DFT results

| crystal | space group | functional | result |
|---|---|---|---|
| Ca2BiScO6 | P21/c | r2SCAN meta-GGA | rms displacement of Ca along the a axis at 298 K 0.083 angstrom; rms vibrational amplitude of Ca in the b direction at 298 K 0.079 angstrom; root-mean-square displacement of calcium along the c axis at 298 K 0.090 angstrom; rms displacement of Bi along the a axis at 298 K 0.056 angstrom; rms vibrational amplitude of Bi in the b direction at 298 K 0.054 angstrom; root-mean-square displacement of bismuth along the c axis at 298 K 0.056 angstrom |
| Pt2AuS4 | P2/m | r2SCAN meta-GGA | rms displacement of Pt along the a axis at 298 K 0.073 angstrom; rms vibrational amplitude of Pt in the b direction at 298 K 0.068 angstrom; root-mean-square displacement of platinum along the c axis at 298 K 0.070 angstrom; rms displacement of Au along the a axis at 298 K 0.119 angstrom; rms vibrational amplitude of Au in the b direction at 298 K 0.171 angstrom; root-mean-square displacement of gold along the c axis at 298 K 0.117 angstrom |
| HfTi2Ni3PdAs4 | Pm | r2SCAN meta-GGA | rms displacement of Hf along the a axis at 298 K 0.069 angstrom; rms vibrational amplitude of Hf in the b direction at 298 K 0.066 angstrom; root-mean-square displacement of hafnium along the c axis at 298 K 0.063 angstrom; rms displacement of Ti along the a axis at 298 K 0.070 angstrom; rms vibrational amplitude of Ti in the b direction at 298 K 0.074 angstrom; root-mean-square displacement of titanium along the c axis at 298 K 0.071 angstrom |
| In2CrTiF8 | P-1 | r2SCAN+U+rVV10 | rms displacement of In along the a axis at 298 K 0.129 angstrom; rms vibrational amplitude of In in the b direction at 298 K 0.160 angstrom; root-mean-square displacement of indium along the c axis at 298 K 0.176 angstrom; rms displacement of Cr along the a axis at 298 K 0.076 angstrom; rms vibrational amplitude of Cr in the b direction at 298 K 0.108 angstrom; root-mean-square displacement of chromium along the c axis at 298 K 0.078 angstrom |
| LaMnN2 | Pmmn | r2SCAN meta-GGA | rms displacement of N along the a axis at 298 K 0.084 angstrom; rms vibrational amplitude of N in the b direction at 298 K 0.068 angstrom; root-mean-square displacement of nitrogen along the c axis at 298 K 0.079 angstrom |
| Li2ZnGeO4 | Pmn21 | r2SCAN meta-GGA | rms displacement of Li along the a axis at 298 K 0.102 angstrom; rms vibrational amplitude of Li in the b direction at 298 K 0.098 angstrom; root-mean-square displacement of lithium along the c axis at 298 K 0.105 angstrom; rms displacement of Zn along the a axis at 298 K 0.077 angstrom; rms vibrational amplitude of Zn in the b direction at 298 K 0.089 angstrom; root-mean-square displacement of zinc along the c axis at 298 K 0.087 angstrom |
| Ba2Ca2SbAsO | I4mm | r2SCAN+rVV10 | root-mean-square displacement of barium along the c axis at 298 K 0.109 angstrom; rms thermal displacement of Ba atoms normal to the c axis at 298 K 0.101 angstrom; root-mean-square displacement of calcium along the c axis at 298 K 0.102 angstrom; rms thermal displacement of Ca atoms normal to the c axis at 298 K 0.091 angstrom; root-mean-square displacement of antimony along the c axis at 298 K 0.092 angstrom; rms thermal displacement of Sb atoms normal to the c axis at 298 K 0.089 angstrom |
| Ba2YAlS5 | Cmc21 | r2SCAN+rVV10 | rms displacement of Ba along the a axis at 298 K 0.088 angstrom; rms vibrational amplitude of Ba in the b direction at 298 K 0.113 angstrom; root-mean-square displacement of barium along the c axis at 298 K 0.107 angstrom; rms displacement of Y along the a axis at 298 K 0.081 angstrom; rms vibrational amplitude of Y in the b direction at 298 K 0.097 angstrom; root-mean-square displacement of yttrium along the c axis at 298 K 0.096 angstrom |
| Sr2CoRuO6 | C2/m | r2SCAN+U | rms displacement of Sr along the a axis at 298 K 0.083 angstrom; rms vibrational amplitude of Sr in the b direction at 298 K 0.086 angstrom; root-mean-square displacement of strontium along the c axis at 298 K 0.081 angstrom; rms displacement of Co along the a axis at 298 K 0.065 angstrom; rms vibrational amplitude of Co in the b direction at 298 K 0.069 angstrom; root-mean-square displacement of cobalt along the c axis at 298 K 0.060 angstrom |
| C2H12ClNNa2O8P2 | P21/m | r2SCAN+rVV10 | rms displacement of Na along the a axis at 298 K 0.130 angstrom; rms vibrational amplitude of Na in the b direction at 298 K 0.131 angstrom; root-mean-square displacement of sodium along the c axis at 298 K 0.138 angstrom; rms displacement of C along the a axis at 298 K 0.137 angstrom; rms vibrational amplitude of C in the b direction at 298 K 0.132 angstrom; root-mean-square displacement of carbon along the c axis at 298 K 0.104 angstrom |
| BaAl2Si2O8 | P21/c | r2SCAN meta-GGA | rms displacement of Si along the a axis at 298 K 0.073 angstrom; rms vibrational amplitude of Si in the b direction at 298 K 0.070 angstrom; root-mean-square displacement of silicon along the c axis at 298 K 0.075 angstrom; rms displacement of O along the a axis at 298 K 0.098 angstrom; rms vibrational amplitude of O in the b direction at 298 K 0.097 angstrom; root-mean-square displacement of oxygen along the c axis at 298 K 0.099 angstrom |
| YCrIrO6 | P-31c | r2SCAN+U | root-mean-square displacement of oxygen along the c axis at 298 K 0.085 angstrom; rms thermal displacement of O atoms normal to the c axis at 298 K 0.077 angstrom |
| YNiSi3 | Cmmm | r2SCAN meta-GGA | rms displacement of Si along the a axis at 298 K 0.083 angstrom; rms vibrational amplitude of Si in the b direction at 298 K 0.062 angstrom; root-mean-square displacement of silicon along the c axis at 298 K 0.089 angstrom |
| PbZrS3 | Pnma | r2SCAN meta-GGA | rms displacement of Pb along the a axis at 298 K 0.151 angstrom; rms vibrational amplitude of Pb in the b direction at 298 K 0.122 angstrom; root-mean-square displacement of lead along the c axis at 298 K 0.190 angstrom; rms displacement of Zr along the a axis at 298 K 0.122 angstrom; rms vibrational amplitude of Zr in the b direction at 298 K 0.090 angstrom; root-mean-square displacement of zirconium along the c axis at 298 K 0.113 angstrom |
| ZnMnF6 | P-31c | r2SCAN+U | root-mean-square displacement of zinc along the c axis at 298 K 0.082 angstrom; rms thermal displacement of Zn atoms normal to the c axis at 298 K 0.088 angstrom; root-mean-square displacement of manganese along the c axis at 298 K 0.069 angstrom; rms thermal displacement of Mn atoms normal to the c axis at 298 K 0.076 angstrom; root-mean-square displacement of fluorine along the c axis at 298 K 0.103 angstrom; rms thermal displacement of F atoms normal to the c axis at 298 K 0.103 angstrom |
| LaAlIrO6 | P-31c | r2SCAN meta-GGA | root-mean-square displacement of oxygen along the c axis at 298 K 0.091 angstrom; rms thermal displacement of O atoms normal to the c axis at 298 K 0.085 angstrom |
| WMoSe4 | P-6m2 | r2SCAN+rVV10 | root-mean-square displacement of tungsten along the c axis at 298 K 0.075 angstrom; rms thermal displacement of W atoms normal to the c axis at 298 K 0.060 angstrom; root-mean-square displacement of molybdenum along the c axis at 298 K 0.077 angstrom; rms thermal displacement of Mo atoms normal to the c axis at 298 K 0.062 angstrom; root-mean-square displacement of selenium along the c axis at 298 K 0.080 angstrom; rms thermal displacement of Se atoms normal to the c axis at 298 K 0.072 angstrom |
| Ba2SrB6O12 | R-3c | r2SCAN meta-GGA | root-mean-square displacement of oxygen along the c axis at 298 K 0.170 angstrom; rms thermal displacement of O atoms normal to the c axis at 298 K 0.094 angstrom |
| Li4TiO4 | Cmcm | r2SCAN meta-GGA | rms displacement of O along the a axis at 298 K 0.088 angstrom; rms vibrational amplitude of O in the b direction at 298 K 0.087 angstrom; root-mean-square displacement of oxygen along the c axis at 298 K 0.082 angstrom |
| Sr6Se5S | C2/m | r2SCAN+rVV10 | rms displacement of S along the a axis at 298 K 0.098 angstrom; rms vibrational amplitude of S in the b direction at 298 K 0.098 angstrom; root-mean-square displacement of sulfur along the c axis at 298 K 0.097 angstrom |
| BaMgTe2O7 | Ama2 | r2SCAN meta-GGA | rms displacement of Ba along the a axis at 298 K 0.088 angstrom; rms vibrational amplitude of Ba in the b direction at 298 K 0.092 angstrom; root-mean-square displacement of barium along the c axis at 298 K 0.082 angstrom; rms displacement of Mg along the a axis at 298 K 0.072 angstrom; rms vibrational amplitude of Mg in the b direction at 298 K 0.086 angstrom; root-mean-square displacement of magnesium along the c axis at 298 K 0.073 angstrom |
| LiSr2NH2 | Pnma | r2SCAN meta-GGA | rms displacement of Li along the a axis at 298 K 0.136 angstrom; rms vibrational amplitude of Li in the b direction at 298 K 0.140 angstrom; root-mean-square displacement of lithium along the c axis at 298 K 0.127 angstrom; rms displacement of Sr along the a axis at 298 K 0.093 angstrom; rms vibrational amplitude of Sr in the b direction at 298 K 0.090 angstrom; root-mean-square displacement of strontium along the c axis at 298 K 0.121 angstrom |
| SrBiO2I | Cmcm | r2SCAN meta-GGA | rms displacement of Sr along the a axis at 298 K 0.096 angstrom; rms vibrational amplitude of Sr in the b direction at 298 K 0.109 angstrom; root-mean-square displacement of strontium along the c axis at 298 K 0.095 angstrom; rms displacement of Bi along the a axis at 298 K 0.093 angstrom; rms vibrational amplitude of Bi in the b direction at 298 K 0.098 angstrom; root-mean-square displacement of bismuth along the c axis at 298 K 0.080 angstrom |
| cristobalite-like BPO4 | - | r2SCAN meta-GGA | root-mean-square displacement of boron along the c axis at 298 K 0.068 angstrom; rms thermal displacement of B atoms normal to the c axis at 298 K 0.069 angstrom; root-mean-square displacement of phosphorus along the c axis at 298 K 0.059 angstrom; rms thermal displacement of P atoms normal to the c axis at 298 K 0.061 angstrom; root-mean-square displacement of oxygen along the c axis at 298 K 0.083 angstrom; rms thermal displacement of O atoms normal to the c axis at 298 K 0.077 angstrom |
| MgFe(CO3)2 | P-1 | r2SCAN+U | rms displacement of Mg along the a axis at 298 K 0.077 angstrom; rms vibrational amplitude of Mg in the b direction at 298 K 0.076 angstrom; root-mean-square displacement of magnesium along the c axis at 298 K 0.080 angstrom; rms displacement of Fe along the a axis at 298 K 0.074 angstrom; rms vibrational amplitude of Fe in the b direction at 298 K 0.074 angstrom; root-mean-square displacement of iron along the c axis at 298 K 0.079 angstrom |
| SrSF | Cmce | r2SCAN meta-GGA | rms displacement of F along the a axis at 298 K 0.110 angstrom; rms vibrational amplitude of F in the b direction at 298 K 0.106 angstrom; root-mean-square displacement of fluorine along the c axis at 298 K 0.107 angstrom |
| zircon-type HoVO4 | - | r2SCAN meta-GGA | root-mean-square displacement of holmium along the c axis at 298 K 0.063 angstrom; rms thermal displacement of Ho atoms normal to the c axis at 298 K 0.069 angstrom; root-mean-square displacement of vanadium along the c axis at 298 K 0.058 angstrom; rms thermal displacement of V atoms normal to the c axis at 298 K 0.069 angstrom; root-mean-square displacement of oxygen along the c axis at 298 K 0.085 angstrom; rms thermal displacement of O atoms normal to the c axis at 298 K 0.098 angstrom |
| NiPdGaF6 | C2/c | r2SCAN+U | rms displacement of Ga along the a axis at 298 K 0.093 angstrom; rms vibrational amplitude of Ga in the b direction at 298 K 0.092 angstrom; root-mean-square displacement of gallium along the c axis at 298 K 0.117 angstrom; rms displacement of F along the a axis at 298 K 0.119 angstrom; rms vibrational amplitude of F in the b direction at 298 K 0.122 angstrom; root-mean-square displacement of fluorine along the c axis at 298 K 0.137 angstrom |
| Rb2AgNbSe4 | Fddd | r2SCAN+rVV10 | rms displacement of Rb along the a axis at 298 K 0.198 angstrom; rms vibrational amplitude of Rb in the b direction at 298 K 0.187 angstrom; root-mean-square displacement of rubidium along the c axis at 298 K 0.161 angstrom; rms displacement of Ag along the a axis at 298 K 0.112 angstrom; rms vibrational amplitude of Ag in the b direction at 298 K 0.183 angstrom; root-mean-square displacement of silver along the c axis at 298 K 0.214 angstrom |
| Ba2Ta6O15(SeO3)2 | C2/m | r2SCAN meta-GGA | rms displacement of Ba along the a axis at 298 K 0.084 angstrom; rms vibrational amplitude of Ba in the b direction at 298 K 0.086 angstrom; root-mean-square displacement of barium along the c axis at 298 K 0.103 angstrom; rms displacement of Ta along the a axis at 298 K 0.058 angstrom; rms vibrational amplitude of Ta in the b direction at 298 K 0.061 angstrom; root-mean-square displacement of tantalum along the c axis at 298 K 0.060 angstrom |
| NbCuGa2 | P4/mmm | r2SCAN meta-GGA | root-mean-square displacement of niobium along the c axis at 298 K 0.056 angstrom; rms thermal displacement of Nb atoms normal to the c axis at 298 K 0.061 angstrom; root-mean-square displacement of copper along the c axis at 298 K 0.100 angstrom; rms thermal displacement of Cu atoms normal to the c axis at 298 K 0.084 angstrom; root-mean-square displacement of gallium along the c axis at 298 K 0.069 angstrom; rms thermal displacement of Ga atoms normal to the c axis at 298 K 0.078 angstrom |
| CuTa2O6 | P-1 | r2SCAN meta-GGA | rms displacement of Cu along the a axis at 298 K 0.115 angstrom; rms vibrational amplitude of Cu in the b direction at 298 K 0.070 angstrom; root-mean-square displacement of copper along the c axis at 298 K 0.067 angstrom; rms displacement of Ta along the a axis at 298 K 0.055 angstrom; rms vibrational amplitude of Ta in the b direction at 298 K 0.059 angstrom; root-mean-square displacement of tantalum along the c axis at 298 K 0.066 angstrom |